First-principles data

Compound; Space group; Case; Functional; Remark; Result
monoclinic Ho2O3; -; V_O center; the study of a defect in DD-RSH-CAM (on r2SCAN's structures); 4f levels left out; "anion-vacancy donor transition level below E_C calculated with DD-RSH-CAM 1.80 eV; acceptor charge transition level (CTL) of the defect above E_V in DD-RSH-CAM 6.09 eV; deepest defect level from the nearest band edge (DD-RSH-CAM) 2.31 eV"
cubic Sc2O3; -; V_O center; the study of a defect in DD-RSH-CAM (on r2SCAN's structures); -; "anion-vacancy donor transition level below E_C calculated with DD-RSH-CAM 2.20 eV; acceptor charge transition level (CTL) of the defect above E_V in DD-RSH-CAM 6.47 eV; deepest defect level from the nearest band edge (DD-RSH-CAM) 3.04 eV"
orthorhombic NaTaO3; Pnma; O vacancy; the study of a defect in DD-RSH-CAM (with r2SCAN's lattice and size correction); -; "anion-vacancy donor transition level below E_C calculated with DD-RSH-CAM 0.11 eV; deepest defect level from the nearest band edge (DD-RSH-CAM) 0.55 eV"
LaSCl; F-43m; S vacancy; the study of a defect in DD-RSH-CAM (in r2SCAN+rVV10's lattice); -; "anion-vacancy donor transition level below E_C calculated with DD-RSH-CAM 0.70 eV; deepest defect level from the nearest band edge (DD-RSH-CAM) 0.70 eV"
ZnBe(CN2)2; I-42d; N vacancy; the study of a defect in DD-RSH-CAM (with r2SCAN's lattice and size correction); -; "anion-vacancy donor transition level below E_C calculated with DD-RSH-CAM 1.51 eV; acceptor charge transition level (CTL) of the defect above E_V in DD-RSH-CAM 4.68 eV; deepest defect level from the nearest band edge (DD-RSH-CAM) 1.51 eV"
zircon-type HfSiO4; -; V_O center; the study of a defect in DD-RSH-CAM (with r2SCAN+rVV10's lattice and size correction); -; "anion-vacancy donor transition level below E_C calculated with DD-RSH-CAM 4.71 eV; acceptor charge transition level (CTL) of the defect above E_V in DD-RSH-CAM 7.44 eV; deepest defect level from the nearest band edge (DD-RSH-CAM) 4.23 eV"
AlZn2LiS4; Pc; V_S center; the study of a defect in DD-RSH-CAM (with r2SCAN's lattice and size correction); -; "anion-vacancy donor transition level below E_C calculated with DD-RSH-CAM 2.68 eV; acceptor charge transition level (CTL) of the defect above E_V in DD-RSH-CAM 4.09 eV; deepest defect level from the nearest band edge (DD-RSH-CAM) 2.31 eV"
orthorhombic perovskite HfCaO3; -; V_O center; the study of a defect in DD-RSH-CAM (with r2SCAN's lattice and size correction); -; "anion-vacancy donor transition level below E_C calculated with DD-RSH-CAM 2.19 eV; deepest defect level from the nearest band edge (DD-RSH-CAM) 3.14 eV"